CuC₄N₂H₄Cl₂ [C2/m, no. 12], atomically thin sheet, thickness 1 layer
functional: HSE06+D3
height between the outermost atoms: 3.997 Å
lattice constant a: 3.732 Å
lattice constant b: 6.813 Å

Zr₂VTe₆, neutral vacancy on the Te sublattice (next to 1 V and 2 Zr) in a sheet, 27-atom supercell
functional: DFT-PBEsol
height between the outermost atoms: 3.829 Å
mean outward shift of the defect site's first shell of neighbours: 0.284 Å
largest shift of a host atom: 0.352 Å

YSiTe₃, neutral vacancy on the Y sublattice in a sheet, 40-atom supercell
functional: DFT (r2SCAN)
height between the outermost atoms: 3.990 Å
mean outward shift of the defect site's first shell of neighbours: 0.009 Å
largest shift of a host atom: 0.120 Å

ordered BiSbS₁.₅Te₁.₅, neutral vacancy on the Te sublattice (6-fold site) in a sheet, 20-atom supercell
functional: DFT (r2SCAN)
height between the outermost atoms: 7.668 Å
mean outward shift of the defect site's first shell of neighbours: -0.223 Å
largest shift of a host atom: 0.382 Å

TaPtS2Se2, Cl substituting for Se (next to 2 Pt and 1 Ta) in a sheet, 25% Cl
functional: DFT-PBEsol
height between the outermost atoms: 3.485 Å
mean distance from the doped site to its 3 nearest neighbours: 2.913 Å
change in area per atom: 0.403 %

ordered ScSBr₀.₅I₀.₅, neutral vacancy on the Sc sublattice (next to 2 I and 4 S) in a sheet, 36-atom supercell
functional: DFT (r2SCAN)
height between the outermost atoms: 6.580 Å
mean outward shift of the defect site's first shell of neighbours: 0.002 Å
largest shift of a host atom: 1.609 Å

TiV2Se6, neutral Se vacancy (next to 2 Ti and 1 V) in a sheet, 27-atom cell
functional: DFT (r2SCAN)
height between the outermost atoms: 3.272 Å
mean outward shift of the defect site's first shell of neighbours: 0.297 Å
largest shift of a host atom: 0.337 Å

Bi4Sb2SeTe8, neutral Se-on-Sb antisite in a sheet, 30-atom cell
functional: DFT (r2SCAN)
height between the outermost atoms: 7.607 Å
mean outward shift of the defect site's first shell of neighbours: 0.140 Å
largest shift of a host atom: 0.522 Å

GeSSe, As substituting for Se in a sheet, 12.5% As
functional: DFT (r2SCAN)
height between the outermost atoms: 3.174 Å
mean distance from the doped site to its 2 nearest neighbours: 2.501 Å
change in area per atom: 1.172 %

Zr₂TiS₆, neutral vacancy on the S sublattice (next to 2 Ti and 1 Zr) in a sheet, 27-atom supercell
functional: DFT (r2SCAN)
height between the outermost atoms: 3.079 Å
mean outward shift of the defect site's first shell of neighbours: 0.380 Å
largest shift of a host atom: 0.399 Å

CuBiSeTe, neutral Se on the Te site in a sheet, 32-atom supercell
functional: DFT (r2SCAN)
height between the outermost atoms: 10.86 Å
mean outward shift of the defect site's first shell of neighbours: -0.175 Å
largest shift of a host atom: 0.183 Å

phosphonium bromide (PH₄Br) [P4/nmm, no. 129], atomically thin sheet, thickness 1 layer
functional: HSE06+D3
remark: doubtful: two programs disagree under rVV10
height between the outermost atoms: 2.784 Å

Na₂HfI₆, neutral vacancy on the Na sublattice in a sheet, 36-atom supercell
functional: DFT (r2SCAN)
height between the outermost atoms: 3.378 Å
mean outward shift of the defect site's first shell of neighbours: -0.065 Å
largest shift of a host atom: 0.073 Å

Cu₂MoCl₆, neutral vacancy on the Cl sublattice in a sheet, 36-atom supercell
functional: DFT (r2SCAN)
height between the outermost atoms: 3.439 Å
mean outward shift of the defect site's first shell of neighbours: 1.124 Å
largest shift of a host atom: 1.848 Å

ordered GaTe₀.₅S₀.₅, neutral vacancy on the S sublattice in a sheet, 32-atom supercell
functional: DFT (r2SCAN)
height between the outermost atoms: 5.209 Å
mean outward shift of the defect site's first shell of neighbours: -0.250 Å
largest shift of a host atom: 0.684 Å

AcPtI, neutral I on the Pt site in a sheet, 24-atom supercell
functional: DFT (r2SCAN)
height between the outermost atoms: 8.868 Å
mean outward shift of the defect site's first shell of neighbours: 0.273 Å
largest shift of a host atom: 0.304 Å